First-principles data

compound, case, theory, remark, oxygen-17 quadrupolar coupling C_Q [MHz]
InGaZnO₄ in a low-density amorphous state at 5.24 g/cm³, "O atom (bonded to 2 In and 2 Zn; 3.82 Å from the defect) at interstitial H (charge -1; as H on metal; nearest metals Ga at 1.6 Å, Ga at 1.8 Å, Ga at 2.6 Å, Zn at 2.7 Å and Zn at 3.4 Å)", HSE06 on r²SCAN geometries, such values missed their lab check; a learned potential made the glass; usually not the lowest form at this charge, 2.61